Simulation summary

Formula	Symmetry	Case	Functional	Lattice constant a [Å]	Lattice constant b [Å]	Lattice constant c [Å]	Mean distance from the doped site to its 4 nearest neighbours [Å]	Change in volume per atom [%]
Al2GaP2As	Imm2	substitutional Sn impurity at the Al site (next to 2 As and 2 P), 1 in 10	r²SCAN	3.934	3.921	16.71	2.569	1.415